Simulation summary

PET-OMat-S (machine-learned potential) gives Ag3TaSe4 (P-43m) an atomic volume of 31 Å³ per atom.